Simulation summary

CHGNet 0.3.0 (machine-learned potential) predicts that the (10-10) surface of layered hexagonal AlN (P63/mmc) (5.7 Å film) has a surface energy per unit area of 1.4 J/m^2.
PBEsol gives the (11-20) surface of Pb5S3SeTe (R3m) (8.6 Å film) a surface energy per unit area of 0.3 J/m^2.
PBEsol gives the (11-20) surface of WC-type vanadium nitride (9.5 Å film) a surface energy per unit area of 3.7 J/m^2.
PBE gives the (010) surface of Ti2SiGe (C2/m) (3.7 Å film) a surface energy per unit area of 1.6 J/m^2.
PBEsol predicts that the (11-20) surface of ordered PbSe0.2Te0.8 (R-3m, #166) (6.8 Å film) has a surface energy per unit area of 0.5 J/m^2.
optB86b-vdW+U gives the (010) surface of PbZnO2 (P21/m) (16.5 Å film) (remark: doubtful: it includes the strain energy of another functional's geometry) a surface energy per unit area of 0.4 J/m^2.
r2SCAN predicts that the (100) surface of perovskite BaZrS3 (Pnma) (3.5 Å film) has a surface energy per unit area of 0.9 J/m^2.
MACE-MPA-0 (machine-learned potential) gives the (11-20) surface of EuGe2-type calcium disilicide (9.7 Å film) a surface energy per unit area of 0.8 J/m^2.
revPBE predicts that the (110) surface of WSnS2Te2 (Imm2, #44) (5.4 Å film) (remark: doubtful: it includes the strain energy of another functional's geometry) has a surface energy per unit area of 0.1 J/m^2.
PET-OMat-S (machine-learned potential) predicts that the (111) surface of vacancy-ordered double perovskite cesium tin(IV) iodide (20.9 Å film) has a surface energy per unit area of 0.0 J/m^2.
revPBE gives the (10-10) surface of NiAs-type CrTe (P63/mmc) (10.5 Å film) (remark: doubtful: it includes the strain energy of another functional's geometry) a surface energy per unit area of 0.3 J/m^2.
PBE predicts that the (100) surface of CaAg (Cmcm, #63) (6.1 Å film) has a surface energy per unit area of 0.7 J/m^2.
PBEsol predicts that the (11-20) surface of Nb3VC2 (P3m1, #156) (9.3 Å film) (remark: doubtful: it includes the strain energy of another functional's geometry) has a surface energy per unit area of 3.2 J/m^2.
PET-OMat-S (machine-learned potential) gives the (111) surface of bcc iron (Im-3m, #229) (6.4 Å film) a surface energy per unit area of 2.8 J/m^2. Experiment gives Fe (Im-3m) a mean surface energy of 1.95 J/m².
PBEsol gives the (11-20) surface of ordered Ge0.5Si0.5C (R3m, #160) (6.3 Å film) a surface energy per unit area of 2.0 J/m^2.
MACE-MPA-0 (machine-learned potential) gives the (110) surface of ThSi2 (I41/amd) (4.3 Å film) a surface energy per unit area of 1.1 J/m^2.
MACE-MPA-0 (machine-learned potential) predicts that the (100) surface of LiAg3 (I4/mmm) (5.9 Å film) has a surface energy per unit area of 0.7 J/m^2.
PET-OMat-S (machine-learned potential) predicts that the (100) surface of Ag2BrI (C2/m) (19.2 Å film) (remark: doubtful: the cells may differ in a second way, such as a distortion that only some of them made, so their differences needn't come from the stated change) has a surface energy per unit area of 0.0 J/m^2.
r2SCAN gives the (001) surface of ZrGeO4 (I41/a) (7.9 Å film) a surface energy per unit area of 1.1 J/m^2.
PET-MAD-S 1.6 (machine-learned potential) gives the (11-20) surface of CaAl2Ge2 (P-3m1, #164) (8.4 Å film) a surface energy per unit area of 1.0 J/m^2.
PET-OMAD-S (machine-learned potential) gives the (11-20) surface of PtCoOSe (R3m, #160) (6.3 Å film) a surface energy per unit area of 0.8 J/m^2.
PBE+D3 predicts that the (10-10) surface of ordered ZnS0.5Se0.5 (P63mc, #186) (6.8 Å film) (remark: doubtful: it includes the strain energy of another functional's geometry) has a surface energy per unit area of 0.6 J/m^2.
PET-OMAD-S (machine-learned potential) predicts that the (110) surface of Sc2Ta2GaAs (F222, #22) (6.8 Å film) has a surface energy per unit area of 1.9 J/m^2.
PET-OMat-S+D3(BJ) (machine-learned potential) predicts that the (11-20) surface of ordered ZnS0.75Se0.25 (P3m1, #156) (7.7 Å film) has a surface energy per unit area of 0.6 J/m^2.
PET-OMat-S (machine-learned potential) gives the (11-20) surface of In2AlP2As (P3m1, #156) (8.3 Å film) a surface energy per unit area of 0.5 J/m^2.
WC gives the (001) surface of W2MoSi6 (C2/m, #12) (8.9 Å film) (remark: doubtful: it includes the strain energy of another functional's geometry) a surface energy per unit area of 3.1 J/m^2.
PBE gives the (110) surface of SrAg2 (Imma, #74) (8.2 Å film) a surface energy per unit area of 0.7 J/m^2.
WC predicts that the (010) surface of Ti2N2O (Cmc21, #36) (9.0 Å film) (remark: doubtful: it includes the strain energy of another functional's geometry) has a surface energy per unit area of 1.5 J/m^2.
LDA predicts that the (110) surface of zinc-blende CdTe (F-43m) (13.6 Å film) has a surface energy per unit area of 0.4 J/m^2.
MACE-MPA-0 (machine-learned potential) predicts that the (100) surface of orthorhombic zinc silicon nitride (7.9 Å film) has a surface energy per unit area of 1.9 J/m^2.
PBE gives the (110) surface of B2 TiZn (Pm-3m, #221) (8.8 Å film) (remark: doubtful: it includes the strain energy of another functional's geometry) a surface energy per unit area of 1.8 J/m^2.
PBE gives the (110) surface of IrNiSi2 (Pmm2) (6.7 Å film) (remark: doubtful: it includes the strain energy of another functional's geometry) a surface energy per unit area of 1.1 J/m^2.